[r2SCANh] Hg2Si2O5 (space group C2, monoclinic): E_f = -2.11 eV per atom
[r2SCAN] AlMgAgF6 (space group Imma, orthorhombic): E_f = -3.25 eV per atom
[HSEsol] ThCu2BaTe4 (space group C2/m, monoclinic): E_f = -1.09 eV per atom
[r2SCAN] AgKO (space group P42/mmc, tetragonal): E_f = -0.81 eV per atom